CHCC(CH)CHC* on Ru(10-15) by rev-vdW-DF2 => total net Bader charge summed over the adsorbate atoms -1.53 e, work function change upon adsorption at one adsorbate per 1.35 nm² -0.26 eV, largest harmonic frequency of the adsorbed species 3012 1/cm
H2 adsorbed on the (110) face of molybdenum already covered with 2.3 cyclopentadienyl ligands per square nanometer, lateral cell area: 1.75 nm² by rev-vdW-DF2 (remark: an adsorbed state may be short-lived) => total net Bader charge summed over the adsorbate atoms -0.20 e, Δφ on adsorption 0.09 eV, largest harmonic frequency of the adsorbed species 2385 1/cm